Computed values

Calculations on LuLa4Sc3Si4 (C2/m, monoclinic) with PBEsol yield a shortest distance from Sc to its first shell of neighbours of 2.862 Å and a longest distance from Sc to its first shell of neighbours of 3.049 Å. Calculations on ScB2N3 (Cm, monoclinic) with PBE yield a shortest distance from Sc to its first shell of neighbours of 1.992 Å and a longest distance from Sc to its first shell of neighbours of 2.116 Å. Calculations on wolframite-type ScTaO4 (P2/c) with PBEsol yield a shortest distance from Sc to its first shell of neighbours of 2.070 Å and a longest distance from Sc to its first shell of neighbours of 2.164 Å. With PBE, we obtain for YSc6InN8 (C2/m, monoclinic) a shortest distance from Sc to its first shell of neighbours of 2.210 Å and a longest distance from Sc to its first shell of neighbours of 2.337 Å. Calculations on ScAgBr4 (P2/m) with PBE+D3(BJ) yield a shortest distance from Sc to its first shell of neighbours of 2.633 Å and a longest distance from Sc to its first shell of neighbours of 2.692 Å. Calculations on Sc2InAlN4 (P2/m, monoclinic) with PBE yield a shortest distance from Sc to its first shell of neighbours of 2.191 Å and a longest distance from Sc to its first shell of neighbours of 2.318 Å. With PBE, we obtain for Sc4AlN5 (C2/m) a shortest distance from Sc to its first shell of neighbours of 2.213 Å and a longest distance from Sc to its first shell of neighbours of 2.303 Å. Calculations on Y2Sc3N5 (C2/m) with PBE yield a shortest distance from Sc to its first shell of neighbours of 2.259 Å and a longest distance from Sc to its first shell of neighbours of 2.351 Å. With PBE, we obtain for ScNbVMo (Pm, monoclinic) a shortest distance from Sc to its first shell of neighbours of 2.792 Å and a longest distance from Sc to its first shell of neighbours of 3.515 Å. With PBEsol, we obtain for InSc2BN4 (Cm, monoclinic) a shortest distance from Sc to its first shell of neighbours of 2.015 Å and a longest distance from Sc to its first shell of neighbours of 2.311 Å. With PBEsol, we obtain for Sc4TiN4P (Cm, monoclinic) a shortest distance from Sc to its first shell of neighbours of 2.142 Å and a longest distance from Sc to its first shell of neighbours of 2.534 Å. Calculations on ScAlGa2N4 (Pm) with PBEsol yield a shortest distance from Sc to its first shell of neighbours of 2.022 Å and a longest distance from Sc to its first shell of neighbours of 2.116 Å. With PBEsol, we obtain for ScNbNi2 (Pm, monoclinic) a shortest distance from Sc to its first shell of neighbours of 2.594 Å and a longest distance from Sc to its first shell of neighbours of 2.671 Å. With r2SCAN, we obtain for Sc5AlN6 (C2/m) a shortest distance from Sc to its first shell of neighbours of 2.207 Å and a longest distance from Sc to its first shell of neighbours of 2.272 Å. Calculations on Y3Sc2AlN6 (Cm, monoclinic) with r2SCAN yield a shortest distance from Sc to its first shell of neighbours of 2.186 Å and a longest distance from Sc to its first shell of neighbours of 2.422 Å.